First-principles data

| compound | space group | case | theory | DOS near E<sub>F</sub> (about ±0.4 eV) [states/eV per atom] |
|---|---|---|---|---|
| Na3Sn | I4/mmm | Bi substituting for Sn, 1 in 8 | r2SCAN | 0.431 |